monoclinic BaSrPdPtH8 (No. 8) by MS1 => alloy formation enthalpy from the C2/m parent compounds Ba2PdPtH8 and Sr2PdPtH8 1.951 meV/atom